* O at the coherent Σ3 (112)[1-10] twin STGB of Mo (bcc), interstitial, 1.37 solute atoms per nm²: PBEsol + Landauer transport (remark: the same calculation in r2SCAN missed its lab check on pure metals' clean boundaries; may not be converged) impurity-induced excess boundary resistance (resistance × area) 0.078 fΩ m², area-specific resistance 0.726 fΩ m², 1 − T̄ (T̄ = mean electron transmission probability) 47.4 %, area-normalised Landauer conductance, G/A 0.6526 ×10¹⁵ S/m²
* an intermediate of the gas-phase ligand exchange NiCp2 + AlCl3 → NiCpCl + AlCpCl2, triplet, with both the old and the new bonds: r2SCAN-D4//ωB97X-D3(BJ) (remark: not checked against measurements) enthalpy change from the free reactants at 298 K -60.0 kJ mol⁻¹
* gaseous trimethylindium (InMe3), C atom (bonded to 3 H and In; one of 3 alike), isolated molecule: r2SCAN+rVV10 bonded C–H distance 1.09 Å, bonded C–In distance 2.17 Å
* decomposition of surface-bound CHNH to surface-bound CNH and hydrogen adatom on Ru(0001): optB88-vdW//rev-vdW-DF2 (remark: the same calculation in rev-vdW-DF2 missed its lab check) energy barrier for the surface reaction from the adsorbed initial state 0.80 eV
* surface-hydroxylated (0001) α-Al<sub>2</sub>O<sub>3</sub> (areal density of bridging OH = 15.3 nm⁻²), surface O atom (bonded to 2 Al, and to Ti of the adsorbate; accepting an H bond from O; level with the adsorbate-free surface's top heavy atom) beside the adsorbed product of the step O-H* + O-TiCl3* → (O)2TiCl2* + HCl (earlier: TiCl4 binds at O-H and loses Cl as HCl), coverage 0.73 per nm²: PBEsol ΔSCF on r2SCAN+rVV10 geometries (remark: its lab check passed, but had no case like this; the product may have lower forms) O 1s BE (vs. E<sub>vac</sub> of the adsorbate-free surface, one-point calibration to experiment) 534.48 eV, binding energy offset of the oxygen 1s photoemission peak from the substrate's own peak 0.14 eV
* O_S in free-standing puckered monolayer SnS: r2SCAN+rVV10 + spin-orbit coupling (remark: an unsure charge correction; such values missed their lab check) (2+/0) CTL above the VBM -0.29 eV, (2+/0) CTL below the CBM 2.07 eV, (+2/0) charge transition level relative to the vacuum level -5.25 eV
* gaseous SnClI2⁺, singlet, cation of: chlorodiiodotin: ωB97X-D3(BJ) r(Sn-Cl) 2.239 Å, centre-to-ligand Sn–I distance 2.538 Å, Cl–Sn–I interatomic angle 117 degrees, I-Sn-I bond angle 126 degrees
* Ti5Si3 [P63/mcm], Li migration by the vacancy mechanism, on Ti's site, paired with a vacancy of Ti, rich limits set by the pure elements or spontaneous vacancies, ignoring other compounds: r²SCAN (remark: this method missed its lab check; diffusion in real samples may be far faster) diffusion activation energy at the equilibrium vacancy concentration under Ti-rich conditions 5.35 eV, diffusion activation energy at the equilibrium vacancy concentration under Si-rich conditions 4.04 eV
* gas-phase release of a singly charged hydrogen cation from GeH<sub>2</sub>F<sub>2</sub>⁺ to form GeHF<sub>2</sub>: ωB97M-V//ωB97X-D3(BJ) (remark: not checked against measurements) dissociation energy D_0 4.79 eV
* Si(111), with one H on each top Si atom, etch step (*Si)2SiCl2 + Cl(g) → (*Si)SiCl3 + *Si• (Cl• breaking the Si-Si back bond; once the site has reacted with 1 HCl), 1.15 nm² cell: r2SCAN+rVV10 (remark: this method missed its lab check on barriers; no saddle was found; semilocal DFT tends to lower or remove radicals' barriers; the path was followed in a higher electronic state) barrier height measured from the initial state of the reaction path 0.00 eV
* 2-atom Mo cluster on chlorinated monoclinic HfO2(-111), with 2.3 terminal Cl and 6.9 bridging Cl per nm², lowest form found, including any reaction with the surface: rev-vdW-DF2 (remark: the same calculation in r2SCAN+rVV10 missed its lab check; may include a change of the surface itself; it reacts with the surface, and a lower structure may well be missing) E<sub>b</sub>/n relative to isolated adatoms (positive = attractive) 1.38 eV, ΔE per atom relative to bulk metal 2.95 eV, average energy per atom needed to remove all atoms of the cluster from the surface to vacuum as free atoms 3.81 eV
* orthorhombic TiSi<sub>2</sub> [Fddd, No. 70], one P atom captured by the Si monovacancy, P next to 5 Ti and 9 Si, including the vacancy's formation, P taken from P2 gas, removed Si referred to the pure element: RPBE on rescaled r2SCAN geometries (remark: not checked against measurements) solution energy E<sub>sol</sub> excluding zero-point energy -1.03 eV, energy of dissolution (r2SCAN ZPVE included) -1.01 eV
* the gas-phase dissociative electron attachment e⁻ + ZnMe2(thf) → ZnMe(thf) + CH3⁻, thf: tetrahydrofuran: PBE0-D3(BJ)//ωB97X-D3(BJ) (remark: not checked against measurements) 0 K thermochemical limit for the reaction 3.16 eV
* transition state of the gas-phase reaction MoOF4 + SiH(OSiH3)3 → MoO(Si(OSiH3)3)F3 + HF, singlet path; second reactant: a molecular model of a hydride; surface modeled: silica: ωB97X-D3(BJ) (remark: another of the model's groups binds in the highest saddle, which may lie too low) interatomic distance R(Mo-F) of the cleaving bond 2.14 Å, bond order (Mayer) of the Mo–F bond undergoing cleavage 0.49, interatomic distance R(H-Si) of the cleaving bond 1.80 Å, bond order (Mayer) of the H–Si bond undergoing cleavage 0.31, bond-forming Mo···Si distance 2.63 Å, Mayer bond order (MBO) of the Mo–Si bond being formed 0.63
* aqueous cleavage of the Si-O bond of Si(OH)2-O in the ring Si(OH)2O(SiH2O)4 (a cluster model of SiO2) by water (helped by H3PO4), 3 further explicit waters, etchant at 1 mol/L, associative path: r2SCAN-D4/SMD//B3LYP-D4 (remark: this method missed its lab check) ΔG of the reactant complex vs. separated reactants (25 °C) 4.9 kJ mol⁻¹, Gibbs free energy of the first transition state (Si-O bond formation) relative to the separated reactants at 25 °C 55.8 kJ mol⁻¹, ΔG of the first intermediate (adduct) vs. separated reactants at 25 °C 44.9 kJ mol⁻¹, Gibbs free energy change from the separated reactants to the second intermediate, an adduct, at 25 °C 78.3 kJ mol⁻¹, TS3 free energy vs. free reactants (H transfer with Si-O bond rupture, 25 °C) 82.2 kJ mol⁻¹, relative Gibbs energy of the post-reaction complex (25 °C, separated reactants as zero) 23.3 kJ mol⁻¹
* HfO<sub>2</sub>:(Y,Ta) in the polar Pca2₁ phase, on 3.12% and 3.12% of cation sites respectively, stress-free, one quasi-random Hf30YTaO64 cell, uniform polarization reversal with the polar and spacer layers swapping roles: r2SCAN+rVV10 mean anion displacement between the two polarization states, relative to the cations 0.572 Å, effective charge per anion over the polarisation reversal path -1.95 e